- 2H-tungsten(IV) sulfide, pair made of Cl substituting for S and Ta substituting for W, 2H polytype, at the measured lattice, charge 0, atom: Ta with 5 S at 2.42 to 2.43 Å and 1 Cl at 2.50 Å, part of the defect: HSE06 ΔSCF on r2SCAN geometries (remark: such values missed their lab check, which had only other elements; the frozen core may make Ta's shifts 10 to 20% too large) Ta 4f XPS chemical shift vs. Ta on the W site (q = -1) 0.75 eV
- hydroxylated monoclinic HfO2(-111), with 2.3 terminal OH and 2.3 bridging OH per nm², reaction O-H* + AlBr3 → O-AlBr2* + HBr (first ligand exchange), 1.31 nm² cell: HSE06-D3(BJ)//r2SCAN+rVV10 (remark: other bonds change too; the saddle covers only part of the step; the saddle may be that of another motion) calculated thin-slab Eg at the TS including surface states 5.05 eV
- interstitial H near the Al2SiO5/GaN(0001) interface, 2.5 Å into the amorphous Al2SiO5 from interface 1, the Ga face, (0001), of GaN against Al2SiO5, bonded to 1 O at charge +1, bonded to 1 Al + 1 Si at charge -1: HSE06 (remark: one site in one model) total spin magnetic moment (q = +1) 0.00 μ_B, d(H–O), shortest bond of the H atom, q = +1 1.038 Å, IAO charge on the hydrogen atom (q = +1) 0.37 e
- clean aluminum (111) surface, ordered monolayer of the thiol C11H24OS (R-SH → RS* + ½ H2, R = 11-hydroxyundecyl), 3.63 molecules per square nanometre, with 1 in the computational cell: BEEF-vdW on rev-vdW-DF2 geometries (remark: not checked against measurements; a thicker slab binds a little more weakly) monolayer formation energy per molecule from the uncoated substrate and the vapor (negative values favorable) -1.90 eV
- AlSb (aluminium antimonide) in F-43m, stretched along [111], otherwise unconstrained: r2SCAN transverse strain perpendicular to the loading direction and to [1-10] at 15% tensile strain -1.8 %, transverse strain perpendicular to the loading direction and to [1-10] at 17.5% tensile strain -1.8 %, transverse strain perpendicular to the loading direction and to [1-10] at 20% tensile strain -1.8 %
- aqueous cleavage of the Si-H bond of SiH2(CH3)-H (a cluster model of hydrogen-rich SiC or SiCO) by F⁻, associative pathway, 3 additional explicit waters, etchant concentration 1 mol/L: LC-ωPBE-D3(BJ)/SMD//B3LYP-D4 (remark: this method missed its lab check) effective activation Gibbs energy at 25 °C (maximum rise above the lowest preceding minimum, reactants included) 113.7 kJ/mol, common logarithm of the transition-state theory (TST) rate per bond per second in 1 molar etchant at 25 °C -7.1
- a-In–Ga–Zn–O with cation ratio In:Ga:Zn = 2:1:1, O atom (of a hydroxyl; neighbours In at 2.20 Å (which has 5 O), Zn at 2.27 Å (4 O), In at 2.49 Å (6 O); H at 0.977 Å; 0.98 Å from the defect) at interstitial H (charge +1; as a hydroxyl; nearest metals Zn at 2.6 Å, In at 2.6 Å, In at 2.6 Å, Zn at 3.0 Å and Ga at 3.0 Å), spectral broadening 1 eV, measured ZnO peak used as the energy calibration standard: r2SCAN with a full core hole (remark: such values missed their lab check; a learned potential made the glass) leading-edge position of the O K-edge XAS at σ_abs = 0.25 Mb 532.72 eV, center of gravity of the O K-edge absorption from 528 to 548 eV 538.77 eV, location of the 1st of 2 maxima in the O K-edge absorption cross-section 535.5 eV, hν at the 2nd of 2 O K-edge absorption maxima 537.9 eV
- a-GaZnO (Ga:Zn = 5:1), O atom (neighbours Ga at 1.80 Å (which has 4 O), Ga at 1.82 Å (5 O), Zn at 2.09 Å (5 O); 3.04 Å from the defect) at an O vacancy (charge +2; the missing O was bonded to 3 Ga; nearest metals Ga at 2.6 Å, Ga at 2.7 Å, Ga at 2.8 Å, Ga at 3.0 Å and Ga at 3.4 Å), spectral broadening 1 eV, measured ZnO peak used as the energy calibration standard: r2SCAN with a full core hole (remark: not checked against measurements; a learned potential made the glass) O K-edge XAS peak cross-section (1st of 2 peaks) 1.06 Mb, O K-edge XAS peak cross-section (peak 2 of 2) 0.84 Mb
- ordered Ga0.875Al0.125As in F-43m, Fe interstitial defect, ordered phase of the alloy: DD-RSH-CAM (remark: a lower state may be missing; this method missed its lab check on levels) ZPL (e⁻ capture at q = +2) 0.96 eV, Franck–Condon shift for electron capture at charge +2 0.34 eV, PL peak position for radiative electron capture by the +2 charge state 0.62 eV, emission FWHM at 300 K for electron capture in charge state +2 0.32 eV
- AlN (aluminium nitride) in P63mc, mode I cleavage on (0001), wurtzite, stepped cut, in-plane cell a = 6.21 Å, b = 6.21 Å, γ = 60°: HSE06 on r2SCAN geometries (remark: not checked against measurements; may be of another magnetic state; may depend on the slab's thickness) relaxed work of separation W_sep for the lowest-energy structure found with r2SCAN (both surfaces combined) 5.90 J m⁻²
- polar orthorhombic (Pca21) ZrO2 with Ga on 6.25% of the cation sites and compensating vacancies on 1.56% of the O sites, clamped to the polar phase's (001) plane at +2% biaxial strain, in its own lowest orientation, one quasi-random Zr30Ga2O63 cell: r2SCAN+rVV10 (remark: not checked against measurements) shortest lattice parameter of the pseudocubic cell 4.993 Å, intermediate edge length of the pseudocubic cell 5.152 Å, length of the longest pseudocubic cell edge 5.366 Å
- SiC (carborundum) in P63mc, struck Si lattice atom, 4H, one of the inequivalent lattice sites of the polytype, 4 bonded C neighbours, 192-atom cell, T = 0 K, recoil direction ≈3° off [11-20], 37° off the direction to a bonded neighbour, passing 0.2 Å from the Si atom 3.1 Å ahead: r2SCAN molecular dynamics greatest distance of the primary recoil atom from its original site for an initial kinetic energy of 35.7 eV 2.40 Å, greatest distance of the primary recoil atom from its original site for an initial kinetic energy of 42.8 eV 2.76 Å, greatest distance of the primary recoil atom from its original site for an initial kinetic energy of 51.4 eV 3.47 Å, greatest distance of the primary recoil atom from its original site for an initial kinetic energy of 56.3 eV 4.05 Å, greatest distance of the primary recoil atom from its original site for an initial kinetic energy of 61.6 eV 3.87 Å
- interstitial O near the interface of HfO2 on Si(001), 0.9 Å into the Si from interface 2, the lower (001) face of Si against HfO2, bonded to 2 Si at charge 0, bonded to 2 Si at charge -2, Fermi level at the VBM of Si, against O2 molecules: HISS (remark: one site in one model; its rebonding leaves an atom further out short of a bond; not checked against measurements) formation energy (q = -1) 0.26 eV
- gas-phase protolysis Ni(CH2CHCH2)Cp + H2O2 → Ni(OOH)Cp + CH3CHCH2: r2SCAN-D4//ωB97X-D3(BJ) (remark: the same calculation in ωB97M-V missed its lab check on activation energies; part of the path wasn't followed, so the barrier may be higher) 298 K activation enthalpy for the singlet channel measured from the separated-reactant asymptote 38.4 kJ/mol
- vacant Al site near the boundary between non-crystalline Al2O3 and non-crystalline InGaZnO4, at a depth of 1.8 Å in amorphous Al2O3 from interface 1: HSE06 (remark: one site in one model; includes a wider rearrangement of the stack; this method missed its lab check) -1/-3 trap level above the valence band edge of amorphous InGaZnO4 1.30 eV
- ZnF2 surface with (110) orientation, ligand transfer F* + SiBr4 → Br* + SiFBr3, which hands Br to a top Zn atom (originally bonded to 5 F), A = 1.65 nm² per surface cell: r2SCAN+rVV10 bond length of the newly formed Br–Zn bond in the product state 2.62 Å